Simulation summary

compound & space group & system & theory & calculated band gap [eV] & measured \\
\hline
Ba₂ZnAsSb & No. 11 & - & HSE06 & 0.94 & - \\
RuRh4 & I4/m & (001) surface, 7.5 Å film & LDA & 0.00 & - \\
CaRh2Ge2 & P4/nmm & (100) surface, 6.3 Å film & HSE06 & 0.00 & - \\
CuSn₂ & No. 62 & - & HSEsol & 0.00 & - \\
BiGaO3 & Pcca & (001) surface, 19.8 Å film & HISS & 3.60 & - \\
ordered Mg₄Ag₃Al₀.₅Ga₀.₅ & No. 139 & - & r2SCAN+rVV10 & 0.00 & - \\
TiCu9 & C2/m & - & r2SCAN & 0.00 & - \\
Mg4Hf3ZrNi8 & I4/mmm & - & PBEsol & 0.00 & - \\
Cd₂ZnWO₆ & No. 14 & - & HSE06 & 4.02 & - \\
Sc₂Pd₄ZnIn(101̄0) surface & No. 166 & 3.9 Å film & r2SCAN & 0.00 & - \\
Pt₂PdGe & No. 12 & - & MGGAC & 0.00 & - \\
AlP & P42/mnm & (001) surface, 3.9 Å film & WC & 2.31 & bulk AlP (phase not stated): band gap = 2.45 eV (approximate) \\